monoclinic Ge$_{2}$H$_{4}$O$_{2}$SSe in Pc was studied in RS-DDH, where its computed E$_{g}$^dir equals 4.554 eV.
Within DFT-HSE06, rhombohedral aluminum carbide is found to have a computed E$_{g}$^dir of 2.936 eV and a reciprocal of the direction-averaged inverse hole effective mass of 0.713 m₀.
orthorhombic chlorine in Cmce (ε = +2.25% along [100], all other strain components zero) was studied in QSGW, where its computed E$_{g}$^dir equals 7.614 eV.
trigonal ordered In$_{0.125}$Ga$_{0.875}$Se$_{0.625}$S$_{0.375}$ in P3m1 (under 4.5 GPa pressure) was studied in HSE06+D3, where its computed E$_{g}$^dir equals 1.910 eV.
In experiments on YVO4 (I41/amd), the band gap is 3.8 eV. Within DFT-HSE06, wakefieldite (yttrium orthovanadate) is found to have a computed E$_{g}$^dir of 4.449 eV.
Within r2SCANh, tetragonal ordered In$_{0.6}$Ga$_{0.4}$N in I$\bar{4}$m2 is found to have a computed E$_{g}$^dir of 1.017 eV.
triclinic C$_{4}$Br$_{4}$S$_{3}$ in P$\bar{1}$ was studied in HSE06+D3(BJ), where its computed E$_{g}$^dir equals 2.609 eV, its reciprocal of the direction-averaged inverse hole effective mass equals 2.803 m₀, its G$_{VRH}$ equals 4.92 GPa, its polycrystalline Young's modulus (Hill) equals 12.77 GPa and its ν$_{VRH}$ equals 0.298.
Within evGW@r2SCAN, monoclinic C$_{4}$H$_{4}$O$_{2}$ in P2$_{1}$ (biaxially strained by +2% in the (001) plane) is found to have a computed E$_{g}$^dir of 8.049 eV.
trigonal Be$_{5}$Hg$_{3}$S$_{7}$Se in P3m1 was studied in DFT-HSE06, where its computed E$_{g}$^dir equals 1.329 eV.
Within HISS, triclinic Sr$_{2}$Te$_{3}$ in P$\bar{1}$ (same cell size and shape as Sr$_{2}$Se$_{3}$) is found to have a computed E$_{g}$^dir of 1.117 eV and a reciprocal of the direction-averaged inverse hole effective mass of 0.212 m₀.
Within HISS, rhombohedral KHI$_{2}$ in R$\bar{3}$m is found to have a computed E$_{g}$^dir of 5.114 eV, a reciprocal of the direction-averaged inverse hole effective mass of 0.978 m₀, a G$_{VRH}$ of 1.25 GPa, a polycrystalline Young's modulus (Hill) of 3.56 GPa, an elastic stiffness constant C$_{11}$ of 8.09 GPa and an elastic stiffness constant C$_{12}$ of 5.91 GPa.
rhombohedral Pb$_{4}$Mg$_{3}$S$_{3}$Se$_{4}$ in R3m was studied in OFR2, where its computed E$_{g}$^dir equals 1.082 eV.
Within HSE06+D3, monoclinic C$_{6}$Cl$_{4}$O$_{2}$ in P2$_{1}$/c (+1.5% biaxial strain in (001), no Poisson relaxation) is found to have a computed E$_{g}$^dir of 2.659 eV.
triclinic C$_{3}$H$_{5}$NS$_{2}$ in P$\bar{1}$ was studied in PBE0, where its computed E$_{g}$^dir equals 4.759 eV.
Within PBEsol+D3, La4SeS3O4 in Cm (at 4 GPa) is found to have a computed E$_{g}$^dir of 1.758 eV.
Within HSE06+D3, triclinic C$_{5}$H$_{4}$N$_{2}$O$_{3}$S$_{2}$ in P$\bar{1}$ is found to have a computed E$_{g}$^dir of 3.456 eV.